Computed values

FeCo2Be (P4/mmm); r2SCAN meta-GGA; enthalpy of formation -0.15 eV atom⁻¹
Er4HfAs2Se2S (Immm, no. 71); r²SCAN+rVV10; enthalpy of formation -1.85 eV atom⁻¹
Ca4InO5 (I4/m); r2SCAN meta-GGA; enthalpy of formation -2.77 eV atom⁻¹
Ba2TaO4 (I4/mmm, no. 139); r2SCAN meta-GGA; enthalpy of formation -3.06 eV atom⁻¹
Rb2Pt2Ge (Immm, no. 71); r2SCAN meta-GGA; enthalpy of formation -0.30 eV atom⁻¹
Sn3S4 (Pm-3m, no. 221); r2SCAN meta-GGA; enthalpy of formation -0.26 eV atom⁻¹
GeVO3 (R-3, no. 148); r²SCAN+U; enthalpy of formation -2.04 eV atom⁻¹
KBiTi2O6 (Pma2, no. 28); MS2; enthalpy of formation -2.54 eV atom⁻¹
AgSi2P3 (Cc, no. 9); r²SCAN+rVV10; enthalpy of formation -0.14 eV atom⁻¹
LuYCo4 (P-3m1), no spin; r2SCAN meta-GGA; enthalpy of formation 0.03 eV atom⁻¹
Mo5NiSi2 (P-4m2, no. 115); r2SCAN meta-GGA; enthalpy of formation -0.17 eV atom⁻¹
La4OsCI2 (P-3m1, no. 164); r2SCAN meta-GGA; enthalpy of formation -0.84 eV atom⁻¹
Mg3CdZn4Si6As12S2 (P1, no. 1); r²SCANh; enthalpy of formation -0.47 eV atom⁻¹
Na2InRhS4 (R-3m); r²SCANh; enthalpy of formation -1.05 eV atom⁻¹
perovskite bismuth indate (Pna21, no. 33); HSE06 hybrid DFT; enthalpy of formation -1.33 eV atom⁻¹
ThIr3B (Pm-3m, no. 221); r2SCAN meta-GGA; enthalpy of formation -0.69 eV atom⁻¹